Calculated properties

Task: estimate the r2SCAN result for substitutional Zn on the Ga site (9-fold site) in YPd6Ga4 [P-6m2] (1 in 12).
Answer: a-axis lattice constant 7.276 Å, unit-cell edge length c 3.882 Å, ⟨d⟩ from the doped site to its 9 NNs 2.574 Å and relative change in volume per atom -0.105 %

Task: estimate the r2SCAN result for Ga6As5Sb [Pmm2].
Answer: a-axis lattice constant 4.066 Å, b lattice parameter 12.21 Å and unit-cell edge length c 5.730 Å